Q: What does MS-PBEl give for antimony on the mercury site in HgCd3S2Te2 (Amm2) (1 in 4)?
A: The calculated width of the largest electronic gap close to EF is 0.848 eV and the calculated ε(lowest unoccupied) − ε(highest occupied) is 0.000 eV.